{"compound": "underdense amorphous InGaZnO4 of density 5.24 g/cm³", "system": "O atom (bonded to 1 In, 1 Ga and 1 Zn; 2.14 Å from the defect) at interstitial H (charge +1; as a hydroxyl; nearest metals In at 2.8 Å, Zn at 2.9 Å, In at 3.0 Å, Zn at 3.0 Å and In at 3.1 Å)", "method": "HSE06 on r2SCAN geometries", "remark": "such values missed their lab check; a learned potential made the glass; includes a lasting rearrangement of the glass", "¹⁷O quadrupolar coupling constant C_Q [MHz]": 4.98}
{"compound": "dehydrated a-SiO2 (strained, exposed Si sites, 1.4 free OH nm⁻²)", "system": "C atom (in C7H5CoO2; bonded to H, 2 C and Co; one of 5 alike) of reacted CoCp(CO)2 (inserted into a surface Si-O bond), areal coverage of 0.69 per square nanometer", "method": "r2SCAN ΔSCF on r2SCAN+rVV10 geometries", "remark": "not checked against measurements; one small patch, and a learned potential made the glass; the surface is metastable, as it has a lower form; other products may be lower", "core-level C 1s binding-energy shift (relative to C bonded to H, 2 C and Co in gaseous CoCp(CO)2) [eV]": 0.17, "initial-state part of the C 1s shift (relative to C bonded to H, 2 C and Co in gaseous CoCp(CO)2) [eV]": 0.94, "final-state (screening) part of the C 1s shift (relative to C bonded to H, 2 C and Co in gaseous CoCp(CO)2) [eV]": -0.77}